Crystal & Space group & System & Theory & Remark & Result \\
\hline
H/Si(001)-(2×1) with one C atom at the nearest like surface site not directly bonded to the active site & - & reaction H* + H* → H2(g) (recombinative desorption) at neighbouring atoms of two dimers in one row (Si-H and Si-H), slab model with a 2.36 nm² lateral cell & HSE06-D3(BJ)//r²SCAN+rVV10 & not checked against measurements & reaction energy ΔE$_r$ to the isolated products 2.30 eV; reaction energy ΔE before by-product desorption, products adsorbed 2.22 eV; desorption energy of the gaseous product 0.08 eV \\
two-atom system of uncharged Cd and In in free space & - & lowest electronic state found, relative to the separated-atom limit & scalar-relativistic ωB97M-V & not checked against measurements & interatomic potential energy U(r) at r = 2.4 Å 0.592 eV; interatomic potential energy U(r) at r = 2.6 Å 0.072 eV; interatomic potential energy U(r) at r = 2.8 Å -0.143 eV \\
cyclo[CH$_2$CH$_2$CH$_2$CHCH]* on W(110) & - & - & r²SCAN+rVV10//rev-vdW-DF2 & the same calculation in rev-vdW-DF2 missed its lab check on binding energies & adsorption free energy in the harmonic approximation at 200 °C and 10 Pa -1.02 eV; adsorption free energy in the harmonic approximation at 300 °C and 10 Pa -0.73 eV; adsorption free energy in the harmonic approximation at 400 °C and 10 Pa -0.45 eV \\
Ru(0001) with one hcp-bound O atom per four top-layer Ru atoms (2×2 periodicity) & - & O atom (in ClMoO2; bonded to Mo, and to Ru of the surface; one of 2 alike) of reacted MoO2Cl2 (split into ClMoO2 (on O and Ru) and Cl (on Ru)), at a coverage of 0.99/nm² & RPBE ΔSCF on r²SCAN+rVV10 geometries & its lab check passed, but had no case like this; other products may be lower & E$_B$(O 1s) (E$_F$ = 0, calibrated to one experimental line) 529.98 eV \\
amorphous In-Ga-Zn-O (In:Ga:Zn = 5:1:3) & - & O atom (bonded to 3 In; 2.77 Å from the defect) at an O vacancy holding one H (charge +1; as H on metal; the missing O was bonded to 3 In and 1 Zn; nearest metals In at 2.0 Å, In at 2.2 Å, Zn at 2.2 Å, In at 2.7 Å and In at 3.5 Å) & DFT-r2SCAN & not checked against measurements; a learned potential made the glass; without the cell's charged background, about 0.2 eV higher per unit of positive charge; with the core hole its sign may differ & initial-state O 1s core-level binding energy shift relative to the O average in the defect-free film -0.13 eV; initial-state O 1s core-level binding energy shift relative to the same atom in the defect-free structure -0.09 eV \\
Cu3Al & Pmmn & 0.2 at.% excess Al, with the a axis shorter than b & RPBE + dilute-defect thermodynamics & the same calculation in r2SCAN missed its lab check on diffusion in compounds & E$_a$,eff for V_Al-mediated diffusion along [001] at 300 °C (formation + migration) 5.10 eV; E$_a$,eff for V_Cu-mediated diffusion along [001] at 300 °C (formation + migration) 1.56 eV; effective activation energy of Cu interstitial diffusion along the c axis at 300 °C (formation + migration) 3.05 eV \\
Pt(MeCp)Me3 adsorbed on bare Mo(110) & - & molecular adsorption, coverage 0.89 nm⁻² & rev-vdW-DF2 & partly dissociated, with a bond stretched by over 18% & shortest Pt-Mo bond length between adsorbate and surface 2.67 Å \\
interstitial carbon at the coincidence boundary between the (110) face of tetragonal WSi$_2$ and the Ti-terminated TiN(111) surface & - & interfacial solute density of one atom per 0.71 nm², 4:9 surface cells in coincidence at 0.2°, TiN side strained by 1.2% and 0.4% & DFT-PBEsol & the same calculation in r2SCAN missed its lab check; an idealized interface, with no sites tried inside the TiN; the conductor would break within itself first & change in Griffith work of interfacial separation per solute atom (Rice-Wang, negative if embrittling), solute on the TiN fracture surface -0.77 eV \\